Calculated properties

gas-phase dissociative electron attachment e⁻ + InMe2(CF3) → InMe2⁻ + CF3 | B2GP-PLYP-D3(BJ)//ωB97X-D3(BJ) (remark: not checked against measurements) | thermochemical onset at 0 K: 1.51 eV